When HgMgSeTe in R3m is calculated with RPBE, the bulk modulus is 36 GPa.
We ran r²SCAN on the Co-Ti compound CoTi in P3̄m1, trigonal (lattice parameters set to CoAl values) and found that its net magnetic moment is 0.79 μB/atom.